First-principles data

Compound, Space group, System, Method, Remark, Result
ordered Cs0.5Li0.5CuBr2, #23, "neutral vacant Cu site, supercell size: 32 atoms", DFT (LDA), doubtful, net spin moment of the cell 0.939 μB
HCrO2, #9, "neutral vacant Cr site, supercell size: 32 atoms", WC, "doubtful: the moment doesn't fit the electron count, so bands are partly filled on this k-mesh", net spin moment of the cell 1.674 μB; largest spin moment on one atom 2.564 μB
Ca3SbBr3, #221, "neutral interstitial Sb, supercell size: 28 atoms", DFT-r2SCAN, -, net spin moment of the cell 1 μB; largest spin moment on one atom 0.277 μB
Al2O3 (aluminum(III) oxide), #6, "Sn atom occupying an Al lattice site (site 6 of 6), 1/12 substitution", DFT-PBEsol, doubtful, net spin moment of the cell 0.333 μB; largest spin moment on one atom 0.063 μB
delafossite YCuO2, #166, "Ba atom occupying an Y lattice site, 1/7 substitution", optB86b-vdW, -, net spin moment of the cell 0.953 μB; largest spin moment on one atom 0.093 μB
LiAgGa2S4, #121, "Zn atom occupying a Ga lattice site, 1/8 substitution", DFT-r2SCAN, doubtful, net spin moment of the cell 1.002 μB
LiV3O8 (lithium trivanadate), #11, "Ge atom occupying a vanadium lattice site (5-fold site), 1/12 substitution", r2SCAN+D3(BJ), -, net spin moment of the cell 1 μB; largest spin moment on one atom 0.791 μB
Ga3Al2BAs6, P3m1, "Ge substituting for Al (site 1 of 2), 1 in 6", M06-SX, doubtful, net spin moment of the cell 0.500 μB; largest spin moment on one atom 0.060 μB
Rb2MnCl5Br, I4mm, "neutral Mn vacancy, 36-atom cell", DFT-PBEsol, -, net spin moment of the cell 9 μB; largest spin moment on one atom 2.883 μB
MgO2 (magnesium dioxide), #205, "Co atom occupying a Mg lattice site, 1/16 substitution", DFT-r2SCAN, doubtful: two programs disagree under PBEsol, net spin moment of the cell 3 μB; largest spin moment on one atom 2.609 μB
Cd2SPo, I-42d, "Bi substituting for Po, 1 in 8", TASK, -, net spin moment of the cell 0.998 μB; largest spin moment on one atom 0.308 μB
ordered In0.6Al0.4P0.2Sb0.8, #160, "Sn atom occupying a Sb lattice site (site 2 of 4), 1/16 substitution", DFT-PBEsol, "doubtful: the moment doesn't fit the electron count, so bands are partly filled on this k-mesh", net spin moment of the cell 0.620 μB; largest spin moment on one atom 0.096 μB
Cd4HgZnTe6, #146, "Bi atom occupying a Te lattice site (next to 4 Cd), 1/12 substitution", HLE16, doubtful, net spin moment of the cell 1 μB
MnPt7, I4/mmm, "neutral Pt vacancy (site 1 of 3), 32-atom cell", DFT-HSE06, doubtful, net spin moment of the cell 5.714 μB
MgTiO3 (magnesium titanium trioxide), #2, "neutral vacant Ti site, supercell size: 30 atoms", DFT-r2SCAN, -, net spin moment of the cell 4 μB; largest spin moment on one atom 1.258 μB
MgBi4O8, P-1, "F substituting for O (next to 3 Bi), 1 in 16", DFT-r2SCAN, -, net spin moment of the cell 1 μB; largest spin moment on one atom 0.191 μB
SrFeO2Cl, #12, "neutral H interstitial, supercell size: 30 atoms", r2SCAN+rVV10, not the ground state, net spin moment of the cell 29 μB; largest spin moment on one atom 3.904 μB
CaMoSiO5, #15, "Al atom occupying a Si lattice site, 1/4 substitution", r2SCAN+D3(BJ)-ATM, -, net spin moment of the cell 7 μB; largest spin moment on one atom 1.087 μB
NaBa2Ni3O6, #69, "neutral interstitial Na, supercell size: 24 atoms", AM05+U, -, net spin moment of the cell 1.001 μB; largest spin moment on one atom 0.533 μB
Sr2AgO2Br, #166, "Pb atom occupying an Ag lattice site, 1/4 substitution", mBEEF, -, net spin moment of the cell 1 μB; largest spin moment on one atom 0.209 μB
YAP (yttrium monoaluminate), -, "Ge atom occupying an Al lattice site, 1/8 substitution", DFT-PBEsol, -, net spin moment of the cell 1 μB; largest spin moment on one atom 0.287 μB
BaTa2O6 (barium metatantalate), #123, "neutral vacant Ta site, supercell size: 36 atoms", PBEsol+SOC, "doubtful: the moment doesn't fit the electron count, so bands are partly filled on this k-mesh", "net spin moment of the cell 0.783 μB; largest spin moment on one atom 1.192 μB; largest orbital moment on one atom, in size 0.012 μB"
RaPdO2, Cmcm, "N substituting for O, 1 in 16", DFT-r2SCAN, -, net spin moment of the cell 1 μB; largest spin moment on one atom 0.552 μB
sphalerite-type cadmium(II) telluride, -, "Ta atom occupying a Cd lattice site, 1/16 substitution", DD-RSH-CAM, -, net spin moment of the cell 3 μB; largest spin moment on one atom 1.364 μB